Calculated properties

According to PET-OMAD-S (machine-learned potential), Al8N2P4SbAs (Amm2) has a compression modulus of 87 GPa.
According to PBEsol, ZnPtHfMg (F-43m) has a compression modulus of 134 GPa.